Simulation summary

| compound | symmetry | method | result |
|---|---|---|---|
| Cd2P2Se6 | No. 148 | a calculation of effective masses (r2SCAN on HSE06+D3's structure, without spin-orbit coupling) | abs(E_v↑ − E_v↓) 0.00 eV |
| HgAl2O4 | No. 227 | a calculation of effective masses (r2SCAN on HSE06's structure, without spin-orbit coupling) | abs(E_v↑ − E_v↓) 0.00 eV |
| Ba2ScSbO6 | Fm-3m | a calculation of effective masses (r2SCAN on HSE06's structure, without spin-orbit coupling) | abs(E_v↑ − E_v↓) 0.00 eV |
| LiAlSi | No. 216 | a calculation of effective masses (r2SCAN on HSE06's structure, without spin-orbit coupling) | abs(E_v↑ − E_v↓) 0.00 eV; mean m* of the heavier charge carrier (r²SCAN) 0.27 m0 |
| Cs2IrTlH6 | Fm-3m | a calculation of effective masses (r2SCAN on HSE06's structure, without spin-orbit coupling) | abs(E_v↑ − E_v↓) 0.00 eV; mean m* of the heavier charge carrier (r²SCAN) 16.11 m0 |